Simulation summary

| Formula | Space group | Case | Theory | Ionization potential [eV] |
|---|---|---|---|---|
| ZnMg2O3 | Immm | (001) slab, 9.0 Å film | PBEsol | 4.36 |
| GaCsS2-mC16 | - | (001) slab, 11.0 Å film | PBEsol+D3 | 4.98 |